Computed values

gaseous Zr(SiMe3)(OMe)3 by PBE0-D3(BJ) => μ 2.72 D, HOMO level -5.73 eV, computed energy difference between the LUMO and the HOMO 5.33 eV, ZPE correction to the electronic energy 616.4 kJ/mol, standard molar entropy at 298 K 644 J/(mol K), harmonic vibrational frequency of the most intense IR band 1207 cm^-1
zinc oxide (ZnO), substitutional Li on the Zn site, net spin 1 μB at charge 0 and 0 μB at charge -1 by HSE06 (remark: this level is far from its measurements; such barriers missed their lab check, and real ones can be far lower) => classical thermal barrier for electron capture from the 1D configuration-coordinate model, starting charge state 0 0.38 eV
substitutional C at one S site next to a vacant S site in the same S plane of freestanding single-layer 2H-WS₂ by HSE06 (remark: a lower bound, as the guest's own compounds aren't counted; not checked against measurements) => ΔHf of the neutral defect, W-rich, C referenced to graphite 4.33 eV, ΔHf of the neutral defect, S-rich, C referenced to graphite 7.07 eV
Ir [Fm-3m], interstitial I, under 1 bar of I2, if no compound forms by RPBE on rescaled r2SCAN geometries (remark: not checked against measurements; the small cell strains the interstitial, raising its energy) => base-10 logarithm of the solid solubility of iodine at 100 °C in atoms per matrix atom -170.9, base-10 logarithm of the solid solubility of iodine at 400 °C in atoms per matrix atom -97.3, base-10 logarithm of the solid solubility of iodine at 800 °C in atoms per matrix atom -63.1
CHNH₂ adsorbed on the (110) facet of Al₃Ta with Al as the terminating layer by rev-vdW-DF2 (remark: this method missed its lab check) => energy of formation from CH₄(g), NH₃(g) and H₂(g) 1.30 eV
gallium nitride (GaN), substitutional Mn on the Ga site next to a vacancy on the Ga sublattice, net spin 4 μB at charge +1 and 5 μB at charge 0 by HSE06 (remark: the spin is unsure; a lower electronic state was found; such energies were too low in their lab check) => vertical luminescence energy for conduction-band electron capture, initial defect charge +1 1.47 eV, vertical defect-to-conduction-band transition energy, initial charge 0 2.91 eV, vertical emission energy for radiative capture of a hole by the defect in charge state 0 0.31 eV, vertical excitation energy from the VBM to the defect level, initial charge state +1 1.74 eV
the reaction Al(CH3)3Cl* + RhCl2* → Al(CH3)2Cl* + Rh(CH3)Cl2* on Rh(111) by harmonic transition-state theory on optB88-vdW//rev-vdW-DF2 (remark: the same calculation in rev-vdW-DF2 missed its lab check on barriers; only an estimate, as no saddle converged; further bonds break past the saddle) => log10 kb (s⁻¹ per site, unit coverages) at 300 °C 3.1
Al [Fm-3m], Cu substituting for Al at the (111) coherent twin boundary by r2SCAN (VASP) (remark: not checked against measurements) => E_seg at the site nearest the fault plane, negative for binding 0.015 eV, ΔE_seg (most favorable site near the fault, negative = segregation favored) -0.012 eV
Si0.5Ge0.5(100)-(2×1), with one H on each dimer atom, after replacing 3.3 H per nm² by Cl, 1.23 nm² cell by HSE06//r2SCAN+rVV10 (remark: one random arrangement of the alloy; r2SCAN+rVV10 missed its lab check on level shifts) => vacuum level offset between the modified and unmodified surfaces (modified minus unmodified), referenced to the bulk-like region of the slab 0.70 eV
amorphous oxide with a metal composition of In:Ga:Zn = 1:3:2, O atom (bonded to 1 Ga and 2 Zn at 1.86 to 1.91 Å), defect-free, quenched sample 4 by LAK on r2SCAN geometries (remark: such values missed their lab check; a learned potential made the glass) => ¹⁷O quadrupolar coupling constant C_Q 4.01 MHz
c-BAs, Ta interstitial, charge +1, no free-carrier scattering, 1e20 defects/cm³ by HSE06 (partly with r2SCAN force constants) + T-matrix and Boltzmann transport (remark: the same calculation in r2SCAN missed its lab check on dopants that give free carriers; from a small supercell, whose images affect the defect strongly) => κ_lat(200 K) 82.4 W/m·K, κ_lat(400 K) 57.6 W/m·K, κ_lat(600 K) 48.2 W/m·K
Ti_Sc at the Σ5 (310)[001] STGB in L1₂ Al₃Sc, substituting on the most open Sc site, one solute atom per 1.06 nm² by r2SCAN (remark: not checked against measurements) => segregation energy relative to a substitutional site in bulk Al₃Sc (negative = favorable segregation) 0.50 eV
dried amorphous SiO2, with strained, exposed Si and 1.4 free OH per nm², C atom (in C3H7Cl2Si; bonded to 2 H and 2 C) of reacted Si(nPr)Cl3 (split into C3H7Cl2Si (on O) and Cl (on Si)), coverage 0.69 per nm² by PBEsol ΔSCF on r2SCAN+rVV10 geometries (remark: not checked against measurements; one small patch, and a learned potential made the glass; the surface is metastable, as it has a lower form; other products may be lower) => core-level C 1s binding-energy shift (relative to C bonded to 2 H and 2 C in gaseous Si(nPr)Cl3) -0.40 eV
CH₃C(O)CC(CH₃)O* → CH₃CCC(CH₃)O* + O* on Ru/Si-terminated RuSi(110) with the CsCl structure by harmonic transition-state theory on RPBE//rev-vdW-DF2 => log10(k1/s⁻¹), forward step, T = 200 °C -4.2, log10(k1/s⁻¹), forward step, T = 300 °C -1.3, log10(k1/s⁻¹), forward step, T = 400 °C 0.7, log10 kb (s⁻¹ per site, unit coverages) at 300 °C 2.6
SiH3OC(CF3)(CHC(CF3)(O)) adsorbed on Cu(111) by rev-vdW-DF2 => longest carbon-fluorine bond length in the adsorbate 1.37 Å
gas-phase ligand exchange MoHCp(CO)3 + AlH3 → MoH2(CO)3 + AlH2Cp by transition-state theory with Eckart tunneling on PBE0-D3(BJ)//ωB97X-D3(BJ) (remark: not checked against measurements; in ωB97M-V at 300 °C it's limited by the products' separation, so only an upper bound; a species has a lower, rearranged form) => log10 rate constant (cm3 molecule-1 s-1, 100 °C, high-P limit) -39.6, log10 rate constant (cm3 molecule-1 s-1, 200 °C, high-P limit) -32.7, log10 rate constant (cm3 molecule-1 s-1, 300 °C, high-P limit) -28.1, log10 rate constant (cm3 molecule-1 s-1, 400 °C, high-P limit) -24.9